Compound	Symmetry	System	Method	Remark	Result
α-quartz germanium oxide	No. 152	nitrogen hopping between interstitial positions, path: the lowest for long-range travel, charge -1	r2SCAN meta-GGA	a rival form or path lies close; not checked against measurements	pressure derivative of the migration barrier, dE_m/dP -8.7 Å3; slope of migration energy vs. tensile biaxial strain in the (001) plane 50 meV/%; (∂E_m/∂ε)_min over orientations, uniaxial stress along [100], tension positive 0 meV/%; highest change in migration barrier per unit tensile strain over all orientations, uniaxial stress along [100] 33 meV/%
4H-SiC	P63mc	S migration by the interstitial mechanism, path: the lowest for long-range travel within one plane, charge 0	HSE06 hybrid DFT	a rival form or path lies close; not checked against measurements	pressure derivative of the migration barrier, dE_m/dP 0.7 Å3; slope of migration energy vs. tensile biaxial strain in the (001) plane -7 meV/%; (∂E_m/∂ε)_min over orientations, uniaxial stress along [100], tension positive -6 meV/%; highest change in migration barrier per unit tensile strain over all orientations, uniaxial stress along [100] 3 meV/%
C54 titanium disilicide	-	migration of the P_{Si}–v_{Si} pair, path: the lowest for long-range travel along one line	r2SCAN meta-GGA	a rival form or path lies close; not checked against measurements	pressure derivative of the migration barrier, dE_m/dP 2.0 Å3; slope of migration energy vs. tensile biaxial strain in the (001) plane -30 meV/%; strain sensitivity of the diffusion (migration) barrier, ∂E_m/∂ε, uniaxial stress along [100], tension positive -37 meV/%
bcc tantalum metal	-	migration of the Cu_{Ta}–v_{Ta} pair, path: the lowest for long-range travel	RPBE	the same calculation in PBEsol missed its lab check	pressure derivative of the migration barrier, dE_m/dP 2.3 Å3; slope of migration energy vs. tensile biaxial strain in the (110) plane -27 meV/%; strain sensitivity of the diffusion (migration) barrier, ∂E_m/∂ε, uniaxial stress along [100], tension positive -7 meV/%
C	Fd-3m	F migration by the interstitial mechanism, path: the lowest for long-range travel, charge +1	r2SCAN meta-GGA	a change of spin could lower the barrier; this method missed its lab check	pressure derivative of the migration barrier, dE_m/dP 1.6 Å3; biaxial strain sensitivity of the activation energy for migration, (001) plane, tension positive, signed minimum over orientations -169 meV/%; highest slope of migration energy vs. tensile biaxial strain in the (001) plane among hop orientations 90 meV/%; (∂E_m/∂ε)_min over orientations, uniaxial stress along [110], tension positive -103 meV/%; highest change in migration barrier per unit tensile strain over all orientations, uniaxial stress along [110] 192 meV/%
ZB gallium(III) arsenide	-	tin hopping between interstitial positions, path: the lowest for long-range travel, charge +2	DFT (PBEsol)	a rival form or path lies close; the same calculation in r2SCAN missed its lab check	pressure derivative of the migration barrier, dE_m/dP -2.0 Å3; biaxial strain sensitivity of the activation energy for migration, (001) plane, tension positive, signed minimum over orientations -11 meV/%; highest slope of migration energy vs. tensile biaxial strain in the (001) plane among hop orientations 50 meV/%; (∂E_m/∂ε)_min over orientations, uniaxial stress along [110], tension positive -16 meV/%; highest change in migration barrier per unit tensile strain over all orientations, uniaxial stress along [110] 37 meV/%
hafnium orthosilicate (HfSiO4)	No. 141	carbon hopping between interstitial positions, path: the lowest for long-range travel along one line, charge -2	DFT (PBEsol)	a rival form or path lies close; not checked against measurements	pressure derivative of the migration barrier, dE_m/dP -7.9 Å3; slope of migration energy vs. tensile biaxial strain in the (001) plane 261 meV/%; (∂E_m/∂ε)_min over orientations, uniaxial stress along [100], tension positive 57 meV/%; highest change in migration barrier per unit tensile strain over all orientations, uniaxial stress along [100] 188 meV/%
ferroelectric orthorhombic hafnium dioxide	-	migration of the Si_{Hf}–v_{Hf} pair, path: the lowest for long-range travel along one line, charge -4	DFT (PBEsol)	a rival form or path lies close; not checked against measurements	pressure derivative of the migration barrier, dE_m/dP -9.7 Å3; slope of migration energy vs. tensile biaxial strain in the (001) plane 249 meV/%; strain sensitivity of the diffusion (migration) barrier, ∂E_m/∂ε, uniaxial stress along [100], tension positive 51 meV/%
fcc copper	-	migration of the Ga_{Cu}–v_{Cu} pair, path: the lowest for long-range travel	r2SCAN meta-GGA	a rival form or path lies close; the same calculation in PBEsol missed its lab check	pressure derivative of the migration barrier, dE_m/dP 1.7 Å3; biaxial strain sensitivity of the activation energy for migration, (111) plane, tension positive, signed minimum over orientations -26 meV/%; highest slope of migration energy vs. tensile biaxial strain in the (111) plane among hop orientations -19 meV/%; (∂E_m/∂ε)_min over orientations, uniaxial stress along [100], tension positive -59 meV/%; highest change in migration barrier per unit tensile strain over all orientations, uniaxial stress along [100] 25 meV/%
wurtzite gallium(III) nitride	-	nickel hopping between interstitial positions, path: the lowest for long-range travel within one plane, charge +2	DFT (PBEsol)	a rival form or path lies close; not checked against measurements	pressure derivative of the migration barrier, dE_m/dP 7.1 Å3
α-titanium	-	migration of the In_{Ti}–v_{Ti} pair, path: the lowest for long-range travel within one plane	r2SCAN meta-GGA	a rival form or path lies close; the same calculation in PBEsol missed its lab check	pressure derivative of the migration barrier, dE_m/dP -1.3 Å3; slope of migration energy vs. tensile biaxial strain in the (001) plane 2 meV/%; (∂E_m/∂ε)_min over orientations, uniaxial stress along [100], tension positive -41 meV/%; highest change in migration barrier per unit tensile strain over all orientations, uniaxial stress along [100] 78 meV/%
rocksalt titanium monocarbide	-	nitrogen hopping between interstitial positions, path: the lowest for long-range travel	r2SCAN meta-GGA	a rival form or path lies close; not checked against measurements	pressure derivative of the migration barrier, dE_m/dP 2.1 Å3; biaxial strain sensitivity of the activation energy for migration, (001) plane, tension positive, signed minimum over orientations -60 meV/%; highest slope of migration energy vs. tensile biaxial strain in the (001) plane among hop orientations -39 meV/%; (∂E_m/∂ε)_min over orientations, uniaxial stress along [100], tension positive -33 meV/%; highest change in migration barrier per unit tensile strain over all orientations, uniaxial stress along [100] -16 meV/%
MnP-type nickel monosilicide	-	migration of the Mn_{Ni}–v_{Ni} pair, path: the lowest for long-range travel	RPBE	a rival form or path lies close; not checked against measurements	pressure derivative of the migration barrier, dE_m/dP 4.1 Å3; slope of migration energy vs. tensile biaxial strain in the (001) plane -2 meV/%; strain sensitivity of the diffusion (migration) barrier, ∂E_m/∂ε, uniaxial stress along [100], tension positive 32 meV/%
HZO (HfZrO4)	No. 7	palladium hopping between interstitial positions, an ordered alloy, path: the lowest for long-range travel along one line, charge 0	r2SCAN meta-GGA	a rival form or path lies close; not checked against measurements	pressure derivative of the migration barrier, dE_m/dP 4.2 Å3; slope of migration energy vs. tensile biaxial strain in the (001) plane -173 meV/%; strain sensitivity of the diffusion (migration) barrier, ∂E_m/∂ε, uniaxial stress along [100], tension positive -72 meV/%
beta-gallia	No. 12	manganese hopping between interstitial positions, path: the lowest for long-range travel along one line, charge +2	HSE06 hybrid DFT	a rival form or path lies close; not checked against measurements	pressure derivative of the migration barrier, dE_m/dP -4.1 Å3
Ag	Fm-3m	Co migration by the vacancy mechanism, path: the lowest for long-range travel, on Ag's site, paired with a vacancy of Ag	DFT (PBEsol)	a rival form or path lies close; this method missed its lab check	pressure derivative of the migration barrier, dE_m/dP 3.6 Å3; biaxial strain sensitivity of the activation energy for migration, (111) plane, tension positive, signed minimum over orientations -39 meV/%; highest slope of migration energy vs. tensile biaxial strain in the (111) plane among hop orientations -21 meV/%; (∂E_m/∂ε)_min over orientations, uniaxial stress along [100], tension positive -56 meV/%; highest change in migration barrier per unit tensile strain over all orientations, uniaxial stress along [100] 22 meV/%